Calculated properties

compound  space group  case  theory  result
Be1 H1 Sb1 Sr1  P3m1, No. 156  (11-20) surface plane, 8.4 Å film  DFT (PBEsol)  surface energy per unit area 0.85 J m-2
Mn4RhCo3  I4/mmm  neutral Co vacancy (site 1 of 2), 32-atom cell  r2SCAN meta-GGA  average outward relaxation of the first-neighbor shell around the defect 0.014 Å; largest displacement of a host atom 0.035 Å